Calculated properties

Within r2SCAN+rVV10 on r2SCAN geometries, one impact of a neutral 15 eV He atom on W(100) without adsorbates (incident along the normal, on a line that passes 1.87 Å from W at the top and 1.94 Å from W at the top, slab at 0 K, at the moment of the greatest force on the projectile) (remark: not checked against measurements; one trajectory, not a mean) is found to have an E_pot relative to the resting slab plus the isolated projectile of 14.21 eV.
Within r²SCAN, one impact of a neutral 25 eV O atom on Cu(111) without adsorbates (incidence: normal, aim offset: 0.1 Å from the highest Cu, impact parameters: 0.10 Å (Cu, top) and 1.36 Å (Cu, 2.1 Å below top), slab: 0 K, frame: max. force on projectile) (remark: not checked against measurements; one trajectory, not a mean) is found to have an E_pot relative to the resting slab plus the isolated projectile of 19.91 eV.
One impact of a neutral 48 eV Ar atom on graphite (0001) (incident along the normal, aimed at a point 0.1 Å from the middle of the widest gap between the top atoms, on a line that passes 1.32 Å from C at the top and 1.36 Å from C at the top, slab at 0 K, at the moment of the greatest force on the projectile) was studied in RPBE on r2SCAN geometries (remark: not checked against measurements; one trajectory, not a mean), where its E_pot relative to the resting slab plus the isolated projectile equals 22.14 eV.
Within r2SCAN+rVV10 on r2SCAN geometries, one impact of a neutral 6.8 eV Xe atom on bare Pt(111) (incident at 30° from the normal, on a line that passes 1.18 Å from Pt at the top and 1.58 Å from Pt at the top, slab at 0 K, at the moment of the greatest force on the projectile) (remark: not checked against measurements; one trajectory, not a mean) is found to have an E_pot relative to the resting slab plus the isolated projectile of 3.17 eV.
Within r²SCAN, one impact of a neutral 25 eV Ar atom on fluorinated monoclinic HfO2(-111) surface with 18.3 F atoms per nm² (incident along the normal, on a line that passes 1.14 Å from F 1.0 Å above the top and 1.30 Å from Hf 0.5 Å below the top, slab at 0 K, at the moment of the greatest force on the projectile) (remark: not checked against measurements; one trajectory, not a mean) is found to have an E_pot relative to the resting slab plus the isolated projectile of 5.65 eV.
Within r²SCAN, one impact of a neutral 25 eV Ar atom on Mo(110) without adsorbates (incident along the normal, on a line that passes 1.56 Å from Mo at the top and 1.68 Å from Mo at the top, slab at 0 K, at the moment of the greatest force on the projectile) (remark: not checked against measurements; one trajectory, not a mean) is found to have an E_pot relative to the resting slab plus the isolated projectile of 14.12 eV.
One impact of a neutral 15 eV Ar atom on Si(100)-(2×1), with one F on each dimer atom (incident along the normal, on a line that passes 1.31 Å from Si 2.5 Å below the top and 0.63 Å from Si 3.9 Å below the top, slab at 0 K, at the moment of the greatest force on the projectile) was studied in PBEsol on r2SCAN geometries (remark: not checked against measurements; one trajectory, not a mean), where its E_pot relative to the resting slab plus the isolated projectile equals 7.17 eV.
Within r²SCAN, one impact of a neutral 25 eV Xe atom on monolayer of MoS2 (incident along the normal, on a line that passes 1.44 Å from S at the top and 1.89 Å from S at the top, slab at 0 K, at the moment of the greatest force on the projectile) (remark: not checked against measurements; one trajectory, not a mean) is found to have an E_pot relative to the resting slab plus the isolated projectile of 10.13 eV.